DFT results

ZrAuGa [F-43m] / HSE06 hybrid DFT / computed bandgap 0.9 eV
BaInP [#156], lattice fixed to that of SrInP / GGA-PBEsol / computed bandgap 0.2 eV
cubic boron monoarsenide [#216] / HSE06 hybrid DFT / computed bandgap 1.9 eV; vs observed: band gap = 1.82 eV (zincblende)
MgHfAu2Si2 [#187] / r2SCAN-L / computed bandgap 0.0 eV
K2CdSiS3Te [Cm], on the lattice of Ag2CdSiS3Te / GGA-PBEsol / computed bandgap 1.2 eV
PbBiVO5 [#2], P = 10 GPa / r2SCAN meta-GGA / computed bandgap 2.8 eV
Ca2SF2 [#139] / HSE06 hybrid DFT / computed bandgap 4.4 eV
TiNb2 [#194] / r2SCAN meta-GGA / computed bandgap 0.0 eV
CuCdAlS3 [#8], (001) in-plane biaxial strain of +1% / HSE06 hybrid DFT / computed bandgap 1.9 eV
Cs2Al2As2S [#12] / TM / computed bandgap 1.6 eV
GaAl2P2Sb [#44] / HSE06 hybrid DFT / computed bandgap 1.5 eV
Hf2Pd3Ag [#99], uniaxial ε_[001] = +1%, ε⊥ = 0 / HSEsol+SOC / computed bandgap 0.0 eV
MoNi [#51], shear strain of +2.25% between the [001] and [100] directions / HSE06 hybrid DFT / computed bandgap 0.0 eV
Ba2SrB2O6 [C2/m] / r2SCANh / computed bandgap 5.1 eV
lanthanum orthotantalate (LaTaO4) [#88] / HSE06 hybrid DFT / computed bandgap 6.4 eV
LaPdSi [#109], +1.5% [110] uniaxial strain / OFR2 / computed bandgap 0.0 eV